First-principles data

At the DFT-PBEsol level, Al2 Bi1 La1 O6 [R3] (+1% equibiaxial strain in (0001)) shows a strain energy of 2.824 meV per atom and an average in-plane normal stress (+ tensile, − compressive) of 4.106 GPa.